Simulation summary

When Ni$_{3}$Cu$_{2}$SbO$_{8}$ (No. 166) is calculated with CHGNet 0.3.0 (machine-learned potential), the wavenumber of the lowest-lying optical phonon at the Brillouin zone centre (negative if imaginary) is 74.28 cm^-1.
Experiment gives unstrained PbZrO3 (Pbam) an electronic permittivity of 4.8 and a refractive index of 2.16 (at 589 nm, least principal value). When PbZrO3 (P4mm) (on the lattice of PbTiO3) is calculated with DFT (PBEsol), the wavenumber of the lowest-lying optical phonon at the Brillouin zone centre (negative if imaginary) is 66.35 cm^-1, the average high-frequency dielectric constant is 6.653, the n$_{avg}$ (long-wavelength limit, mean over directions) is 2.579 and the birefringence Δn (n$_{e}$ − n$_{o}$) is -0.090.
When GeTi$_{2}$O$_{6}$ (No. 21) is calculated with DFT (PBE), the wavenumber of the lowest-lying optical phonon at the Brillouin zone centre (negative if imaginary) is -33.93 cm^-1, the average high-frequency dielectric constant is 3.238 and the n$_{avg}$ (long-wavelength limit, mean over directions) is 1.800.
When LaAs2FeO6 (R3m) is calculated with PET-OMat-S (machine-learned potential), the wavenumber of the lowest-lying optical phonon at the Brillouin zone centre (negative if imaginary) is 51.21 cm^-1.
When NiAs-type NiSb (uniaxial [0001] strain of +1%) is calculated with DFT (LDA), the wavenumber of the lowest-lying optical phonon at the Brillouin zone centre (negative if imaginary) is 138.9 cm^-1.
When a 2D slab of TiSe$_{2}$ is calculated with PET-MAD-S 1.6 (machine-learned potential), the wavenumber of the lowest-lying optical phonon at the Brillouin zone centre (negative if imaginary) is 49.00 cm^-1.
We ran MACE-MPA-0 (machine-learned potential) on CuMgO2 (P-6m2, #187) and found that its wavenumber of the lowest-lying optical phonon at the Brillouin zone centre (negative if imaginary) is 172.2 cm^-1.
When HfZrMo2N4 (Pmm2) is calculated with SevenNet-0 (machine-learned potential), the wavenumber of the lowest-lying optical phonon at the Brillouin zone centre (negative if imaginary) is 78.51 cm^-1.
When SnSiN$_{2}$O (No. 9) is calculated with DFT (PBEsol), the wavenumber of the lowest-lying optical phonon at the Brillouin zone centre (negative if imaginary) is 112.7 cm^-1.
When ZnMgSe$_{2}$ (No. 166) (+2% strain along [0001], no Poisson relaxation) is calculated with DFT (PBE), the wavenumber of the lowest-lying optical phonon at the Brillouin zone centre (negative if imaginary) is 26.74 cm^-1.
When HfMn4Al8 (I4/mmm) is calculated with MACE-MPA-0 (machine-learned potential), the wavenumber of the lowest-lying optical phonon at the Brillouin zone centre (negative if imaginary) is 66.10 cm^-1.
When rock salt TiN (No. 225) (under biaxial strain of +1.5% in the (001) plane) is calculated with GFN1-xTB (tight binding), the wavenumber of the lowest-lying optical phonon at the Brillouin zone centre (negative if imaginary) is 248.7 cm^-1.
We ran MACE-MPA-0 (machine-learned potential) on GaAl2Sb2As (Imm2) and found that its wavenumber of the lowest-lying optical phonon at the Brillouin zone centre (negative if imaginary) is 68.72 cm^-1.
When Rb4PtPdC4 (P-3m1) (+1.5% biaxial strain in the (0001) plane) is calculated with DFT (PBEsol), the wavenumber of the lowest-lying optical phonon at the Brillouin zone centre (negative if imaginary) is 34.34 cm^-1.
When Mg$_{3}$HgS$_{2}$Se$_{2}$ (No. 156) is calculated with DFT (r2SCAN), the wavenumber of the lowest-lying optical phonon at the Brillouin zone centre (negative if imaginary) is 29.10 cm^-1.
When Al$_{3}$GaN$_{4}$ (No. 115) (under biaxial strain of -1.2% in the (110) plane) is calculated with CHGNet 0.3.0 (machine-learned potential), the wavenumber of the lowest-lying optical phonon at the Brillouin zone centre (negative if imaginary) is 146.6 cm^-1.
When Al$_{2}$LuScO$_{6}$ (No. 121) is calculated with DFT (r2SCAN), the wavenumber of the lowest-lying optical phonon at the Brillouin zone centre (negative if imaginary) is -253.1 cm^-1.
When MgI$_{2}$ (No. 166) (under biaxial strain of -1.6% in the (0001) plane) is calculated with vdW-DF, the wavenumber of the lowest-lying optical phonon at the Brillouin zone centre (negative if imaginary) is 62.72 cm^-1.
We ran DFT (r2SCAN) on CsBiO2 (C2/c) and found that its wavenumber of the lowest-lying optical phonon at the Brillouin zone centre (negative if imaginary) is 47.50 cm^-1.
Experiment gives unstrained SiC (4H, P63mc) an electronic permittivity of 6.56 (in the basal plane). When 4H-SiC (P63mc) (-2.4% biaxial strain in the (0001) plane) is calculated with DFT (PBE), the wavenumber of the lowest-lying optical phonon at the Brillouin zone centre (negative if imaginary) is 190.0 cm^-1 and the average high-frequency dielectric constant is 7.048.
We ran DFT (PBE) on YScN2 (P4/mmm) (-1.5% uniaxial strain along [100]) and found that its wavenumber of the lowest-lying optical phonon at the Brillouin zone centre (negative if imaginary) is -182.8 cm^-1.
When SnLi$_{2}$N$_{2}$ (No. 164) (+2.25% [0001]/[1$\bar{1}$00] shear strain) is calculated with MACE-MPA-0 (machine-learned potential), the wavenumber of the lowest-lying optical phonon at the Brillouin zone centre (negative if imaginary) is 208.3 cm^-1.
When TiZrSrBaO$_{6}$ (No. 216) is calculated with MACE-MPA-0 (machine-learned potential), the wavenumber of the lowest-lying optical phonon at the Brillouin zone centre (negative if imaginary) is -73.52 cm^-1.
When In$_{2}$Sc$_{2}$YN$_{5}$ (No. 8) is calculated with MACE-MPA-0 (machine-learned potential), the wavenumber of the lowest-lying optical phonon at the Brillouin zone centre (negative if imaginary) is 105.1 cm^-1.